Computed values

compound  symmetry  case  theory  remark  isotropic ⁸⁹Y hyperfine coupling a [MHz]  axial ⁸⁹Y hyperfine coupling b (A∥ = a + 2b) [MHz]
2H-aluminium nitride  -  Y(Al)-Zn(Al) pair, charge 0, spin 1/2, about Cs symmetry, nucleus: Y with 5 N at 2.14 to 2.82 Å, part of the defect, 2.17 Å from the atom with the most spin  HSE06  the isotropic part lacks core polarization  -10.8  -9.06
anatase titanium(IV) oxide  #141  N(O)-Y(Ti) pair, charge -1, spin 1/2, about C2v symmetry, nucleus: Y with 5 O at 2.12 to 2.24 Å and 1 N at 2.34 Å, part of the defect, 2.34 Å from the atom with the most spin  HSE06  this charge is never the stable one; the isotropic part lacks core polarization  2.85  -0.77
bixbyite yttrium sesquioxide  -  F(O)-V(Y) pair, charge -1, spin 1/2, on the Y site with 6 O at a mean 2.28 Å, about C1 symmetry, nucleus: Y with 6 O at 2.23 to 2.32 Å, 2.3 Å from the atom with the most spin  r²SCAN on HSE06 geometries  this charge is never the stable one; the isotropic part lacks core polarization  6.86  -0.46
A-lanthanum sesquioxide  -  Ge(La)-Y(La) pair, charge 0, spin 1/2, about Cs symmetry, nucleus: Y with 7 O at 2.24 to 2.55 Å, part of the defect, 3.41 Å from the atom with the most spin  HSE06  this charge is never the stable one; the isotropic part lacks core polarization  -2.12  -0.10
α-aluminum(III) oxide  -  Y(Al)-O(i) pair, charge +2, spin 1, about C1 symmetry, nucleus: Y with 8 O at 2.07 to 2.96 Å, part of the defect, 4.21 Å from the atom with the most spin  DD-PBE0 on HSE06 geometries  the isotropic part lacks core polarization  -2.69  -1.08
monoclinic HfO2  P21/c  Mg on Hf's site next to Y on Hf's site, charge 0, spin 1/2, about C1 symmetry, nucleus: Y with 7 O at 2.16 to 2.39 Å, part of the defect, 3.23 Å from the atom with the most spin  PBEsol on HSE06 geometries  the isotropic part lacks core polarization  -0.25  -0.72
ZrSiO4  I41/amd  N on O's site next to Y on Zr's site, charge 0, spin 1, about Cs symmetry, nucleus: Y with 7 O at 2.20 to 2.38 Å and 1 N at 2.69 Å, part of the defect, 2.69 Å from the atom with the most spin  r²SCAN on HSE06 geometries  the isotropic part lacks core polarization  1.22  -1.26
monoclinic zirconium(IV) oxide  -  Cl(O)-Y(Zr) pair, charge +1, spin 1/2, on the O site with 3 Zr at a mean 2.09 Å, about C1 symmetry, nucleus: Y with 6 O at 2.17 to 2.36 Å and 1 Cl at 2.74 Å, part of the defect, 3.76 Å from the atom with the most spin  DD-PBE0 on HSE06 geometries  this charge is never the stable one; the isotropic part lacks core polarization  0.31  -0.05